According to PBEsol, ThRu2Ge2 in I4/mmm has an electronic DOS in a window of about ±0.2 eV centered on the Fermi energy of 0.492 states/eV per atom, a Voigt–Reuss–Hill shear modulus of 75.35 GPa, an aggregate Young's modulus Y (VRH) of 196.7 GPa, a C11 of 250.1 GPa, a C12 of 150.7 GPa and a C13 of 114.3 GPa.
According to PBE, rhombohedral ZrNbCSi in R3m (using the TiNbCSi cell parameters) has an electronic DOS in a window of about ±0.2 eV centered on the Fermi energy of 0.585 states/eV per atom and an average Fermi velocity of 4.250 10⁵ m/s.
At the PBEsol level, monoclinic PdNiGe2 in P21/m ((001) plane strained biaxially by -3%) shows an electronic DOS in a window of about ±0.2 eV centered on the Fermi energy of 0.359 states/eV per atom.
According to r2SCAN, cubic Ti3AlSi in Pm-3m has an electronic DOS in a window of about ±0.2 eV centered on the Fermi energy of 0.772 states/eV per atom.
According to WC, orthorhombic NiGe in Pnma (+2% biaxial strain in the (001) plane, other dimensions held) has an electronic DOS in a window of about ±0.2 eV centered on the Fermi energy of 0.322 states/eV per atom.
At the PBEsol level, orthorhombic Ba2TiRuO6 in Pmm2 (under +2.25% shear between [010] and [100]) shows an electronic DOS in a window of about ±0.2 eV centered on the Fermi energy of 0.393 states/eV per atom, a near-E_F spin polarization of 9.35 %, a largest local spin magnetic moment μ_spin of 0.195 μB, a total energy per atom referenced to zero strain of 2.219 meV/atom and a tangential stress of 2.503 GPa.
According to rSCAN, PtSi in P213 has an electronic DOS in a window of about ±0.2 eV centered on the Fermi energy of 0.203 states/eV per atom.
At the PBE level, hexagonal PbGe in P63mc shows an electronic DOS in a window of about ±0.2 eV centered on the Fermi energy of 0.165 states/eV per atom, a Voigt–Reuss–Hill shear modulus of 18.92 GPa, an aggregate Young's modulus Y (VRH) of 48.50 GPa, a C11 of 63.79 GPa, a C12 of 25.06 GPa and a C13 of 20.96 GPa.
At the PBE level, hexagonal ordered Al0.5In0.5 in P-6m2 shows an electronic DOS in a window of about ±0.2 eV centered on the Fermi energy of 0.458 states/eV per atom.
At the PBEsol level, trigonal WMo2 in P-3m1 (+2.4% [0001] uniaxial strain, lateral dimensions fixed) shows an electronic DOS in a window of about ±0.2 eV centered on the Fermi energy of 0.557 states/eV per atom, an average Fermi velocity of 7.555 10⁵ m/s, a total energy per atom referenced to zero strain of 11.73 meV/atom and a uniaxial stress (tension positive) of 9.971 GPa.
According to PBE, ZrWC2 in P-6m2 (+2% biaxial strain in the (0001) plane, other dimensions held) has an electronic DOS in a window of about ±0.2 eV centered on the Fermi energy of 0.667 states/eV per atom, an average Fermi velocity of 2.894 10⁵ m/s, a total energy per atom referenced to zero strain of 17.91 meV/atom and a mean in-plane normal stress in the tension-positive convention of 11.64 GPa.
According to PBE, HgCl in I41/amd (remark: doubtful) has an electronic DOS in a window of about ±0.2 eV centered on the Fermi energy of 0.435 states/eV per atom.
According to PBEsol, rhombohedral ordered Sn0.125Ge0.75Si0.125 in R3m has an electronic DOS in a window of about ±0.2 eV centered on the Fermi energy of 0.032 states/eV per atom.
At the rev-vdW-DF2 level, SbTe4 in P4/mcc (remark: doubtful) shows an electronic DOS in a window of about ±0.2 eV centered on the Fermi energy of 0.428 states/eV per atom.
At the PBE level, orthorhombic FeNiB in Ima2 (+3.6% biaxial (001) strain at constant perpendicular cell length) shows an electronic DOS in a window of about ±0.2 eV centered on the Fermi energy of 0.710 states/eV per atom, a near-E_F spin polarization of -54.76 %, a largest local spin magnetic moment μ_spin of 2.280 μB, a total energy per atom referenced to zero strain of 33.65 meV/atom and a mean in-plane normal stress in the tension-positive convention of 15.55 GPa.
According to PBE, a nanosheet of HfVS4 (ε_biax = +2% in plane) has an electronic DOS in a window of about ±0.2 eV centered on the Fermi energy of 0.515 states/eV per atom, a near-E_F spin polarization of 98.05 %, a largest local spin magnetic moment μ_spin of 1.083 μB, a total energy per atom referenced to zero strain of 6.991 meV/atom and a mean in-plane 2D stress (positive = tensile) of 1.645 N/m.